Computed values

1. ErZn, (110) film, about 7 Å thick, with Y for the outermost Er: HSE06 total magnetic moment per atom 0.51 μB per atom
2. Sb₆S₄Se₂Te₃ [Cm], 2D form, 2 layers thick: r2SCAN+D3(BJ) (remark: doubtful) ionization potential (IP) 4.81 eV
3. RhTi₂C [R3̄m]: r²SCAN ΔH_f -0.84 eV atom⁻¹
4. CsNaHgTe2 [I-4m2], (100) surface, 7.1 Å film: HISS+SOC theoretical minimum vertical band gap 1.256 eV
5. In₄Au₅AgSb₄ [P1̄]: SevenNet-l3i5 (machine-learned potential) cell volume per atom 24.9 Å³/atom
6. CuPd₂V [P4/mmm], (110) facet, slab thickness = 7.7 Å: r²SCAN DOS near E_F (about ±0.2 eV) 0.826 states/eV per atom
7. BiHfTe [R3̄m], 2D form, 2 layers thick: r2SCAN+D3(BJ) cleavage energy 0.41 J m-2
8. Pb₂IrLiO₆ [R3], Mg dopant on a Li site (Mg_Li), sublattice concentration 1/4: HSE06 DOS near E_F (about ±0.4 eV) 0.287 states/eV per atom